{"compound": "amorphous In-Ga-Zn oxide (In:Ga:Zn = 4:2:3)", "system": "O atom (bonded to 1 In, 1 Ga and 1 Zn at 1.84 to 2.13 Å), defect-free, quenched sample 3", "method": "HSE06 on r2SCAN geometries", "remark": "such values missed their lab check; a learned potential made the glass", "nuclear quadrupole coupling constant C_Q of ¹⁷O [MHz]": 4.61}
{"compound": "amorphous InGaZnO4 with a low mass density of 5.53 g cm⁻³", "system": "Ga atom (bonded to 4 O; 3.05 Å from the defect) at an O vacancy holding one H (charge -1; as H on metal; the missing O was bonded to 1 Ga and 2 Zn; nearest metals Ga at 1.8 Å, Zn at 2.1 Å, Zn at 2.6 Å, In at 2.9 Å and Ga at 3.1 Å)", "method": "r²SCAN", "remark": "not checked against measurements; a learned potential made the glass; the structure isn't a minimum in HSE06; it may ionize in a larger cell; metals trap two of the electrons, and in HSE06 such forms are almost never as stable as charge +1; includes a lasting rearrangement of the glass; without the cell's charged background, about 0.2 eV higher per unit of positive charge; with the core hole its sign may differ", "Ga 1s binding energy shift in the initial-state approximation, relative to the Ga mean in the pristine film [eV]": -0.16, "initial-state gallium 1s core-electron binding energy minus that of the same atom without the defect [eV]": -0.03}
{"compound": "CH2CHCH(ads) on HfN(100) with Hf/N termination", "method": "rev-vdW-DF2", "remark": "this method missed its lab check", "formation energy w.r.t. CH4(g) + H2(g) [eV]": 2.65}
{"compound": "clean Rh(111)", "system": "surface Rh atom (bonded to 9 Rh, and to Al of the adsorbate; level with the adsorbate-free surface's top heavy atom) beside reacted AlCl3 (split into AlCl2 (on Rh) and Cl (on Rh)), surface coverage 1.01 nm⁻²", "method": "PBEsol ΔSCF on r2SCAN+rVV10 geometries", "remark": "its lab check passed, but had no case like this; other products may be lower", "binding energy of the Rh 3d5/2 photoemission line (zero at the Fermi level, calibrated using one measured line) [eV]": 306.87, "ΔBE(Rh 3d5/2) vs. the substrate peak [eV]": -0.34}
{"compound": "a-TiO2 (4.1 OH/nm²)", "system": "reaction Ru(tmm)(CO)3 → Ru(tmm)(CO)2* + CO (Ru(tmm)(CO)3 = tricarbonyl(trimethylenemethane)ruthenium) at a full inhibitor layer of bis(dimethylamino)dimethylsilane (bound by SiMe2(NMe2)2 + H* → SiC4H12N* + C2H7N; 2.0 per nm²), 10 Pa gas pressure, 1.46 nm² cell", "method": "transition-state theory on rev-vdW-DF2//r2SCAN+rVV10", "remark": "not checked against measurements; one patch of a glass that a learned potential made; with estimated vibrations", "activation energy for reaction out of the adsorbed state from the Arrhenius equation at 250 °C [eV]": 1.96, "log10 of the first-order rate constant for reaction of the adsorbed species, in s⁻¹, at 250 °C": -6.1, "log10 kr (reverse reaction, kr in s⁻¹) at 250 °C": 10.8, "−kB d ln k_des/d(1/T) of the gaseous product at 250 °C [eV]": 0.21, "lg(k_des/s⁻¹) for gaseous product desorption, T = 250 °C": 12.3, "log10 of the reactive sticking coefficient at 250 °C": -20.0}
{"compound": "monoclinic gallium sesquioxide", "system": "nearest-neighbor C_O–C_O pair, charge -1, spin 1/2, on the O site with 3 Ga at a mean 1.87 Å and the O site with 3 Ga at a mean 1.87 Å, about C2h symmetry, nucleus: C with 1 C at 1.47 Å and 3 Ga at 1.99 Å, part of the defect and with the most spin, mean of 2 alike", "method": "PBEsol on HSE06 geometries", "isotropic ¹³C hyperfine coupling constant [MHz]": 11.7, "b(¹³C) (where A∥ = a + 2b) [MHz]": 25.2, "spin density integrated over the atom's Voronoi cell [electrons]": 0.263}
{"compound": "the gas-phase dissociation RhF(CO)2⁺ → Rh(CO)2⁺ + F", "method": "ωB97M-V//ωB97X-D3(BJ)", "remark": "not checked against measurements; a ground state's spin is unsure", "ΔE of dissociation at 0 K [eV]": 2.78}
{"compound": "the reaction Ti(cyclo[CCHCHCHCH])Cl3* → TiCl3* + cyclo[CCHCHCHCH]* on Al-terminated γ-TiAl(110)", "method": "harmonic transition-state theory on optB88-vdW//rev-vdW-DF2", "remark": "the same calculation in rev-vdW-DF2 missed its lab check on barriers", "200 °C forward rate constant, log10(k/s⁻¹)": 7.3, "300 °C forward rate constant, log10(k/s⁻¹)": 8.3, "400 °C forward rate constant, log10(k/s⁻¹)": 9.0, "log10 of the reverse rate constant in s⁻¹ at 300 °C, per site at unit coverages": 11.7}
{"compound": "bcc molybdenum (110) junction with an approximately 10 Å thick melt-quenched W5Si3 film at the interface", "system": "3 small samples computed, value for the lowest in energy, bottom layer written first and top layer last, close-packed atomic rows parallel", "method": "r²SCAN", "remark": "a learned potential made the glass; the film is partly ordered", "average Bader charge of W atoms in the interlayer [e]": 0.14, "average Bader charge of Si atoms in the interlayer [e]": -0.35}
{"compound": "C on O's site in a stack of amorphous HfO2 between Ti3AlC(001) electrodes", "system": "site in the electrode's interface layer (interface 1), CN(Al) = 1, CN(Hf) = 2, 7.2×10¹³ cm⁻²", "method": "PBEsol", "remark": "one site in one model; the defect moves or rebonds away from this site; includes a wider rearrangement of the stack; another form of the defect shifts it differently; the oxide holds a little charge at the Fermi level; only its sign was checked against measurements", "ΔSBH for electrons (positive = increase in effective work function) [eV]": 0.13}
{"compound": "Ta(NtBu)(NEt2)3 adsorbed on a free monolayer of MoS2, with one top S in 16 missing", "system": "adsorbed as the whole molecule, 0.72 per square nanometre", "method": "r2SCAN+rVV10", "remark": "the gap nearly closes, so it's sensitive to the cell and method", "shortest adsorbate-surface H(ads)···S(surf) contact (non-bonded) [Å]": 2.68}
{"compound": "a-Si3N4 surface bearing 4.3 NH2 groups and 4.3 NH groups per nm²", "system": "MoCl5 adsorbed on a full inhibitor layer of pinacolborane (bound by HBpin + H* → BC6H12O2* + H2; 1.7 per nm²), less one molecule per cell,, 10 Pa gas pressure, 1.16 nm² cell", "method": "transition-state theory on optB88-vdW//r2SCAN+rVV10", "remark": "not checked against measurements; one patch of a glass that a learned potential made; the slab has a lower form; with estimated vibrations", "log10(equilibrium coverage) of the molecularly adsorbed species at 400 °C, as a fraction of sites and with reactions neglected": -3.0}